[HSE06 + spin-orbit coupling] InTiF₅ (Immm), electron carriers: largest ratio of power factor to scattering time at room temperature = 15 ×10¹⁰ W/(m K² s), largest ratio of power factor to scattering time at 600 K = 25 ×10¹⁰ W/(m K² s), largest ratio of power factor to scattering time at 900 K = 32 ×10¹⁰ W/(m K² s)
[r²SCAN] BaGa4O7 (Pmn21): cv at 298 K = 0.428 J/g·K
[r²SCAN and r²SCAN+U] CoAl₃O₆ (R3): largest component of the Pockels tensor = 1.73 pm/V, largest product of the cubed refractive index and the Pockels coefficient = 14.6 pm/V, largest n³r divided by the dielectric constant along the field = 1.45 pm/V
[r²SCAN] Mn₄Al₃ (C2/m) (remark: without LO-TO splitting): top zone-centre optical mode = 329 cm^-1